| crystal | theory | height of Pd above the clean surface's top atoms [Å] | displacement of Pd from the lattice site [Å] | distance from Pd to the nearest Si [Å] | distance from Pd to the nearest Mo [Å] | Bader charge of Pd [e] | largest displacement of a host atom [Å] |
|---|---|---|---|---|---|---|---|
| Si-terminated (112) slab of tetragonal MoSi₂ with Pd substituted at one Si site 2.5 Å below the surface | rev-vdW-DF2 | -2.30 | 0.22 | 2.41 | 2.69 | -0.72 | 0.29 |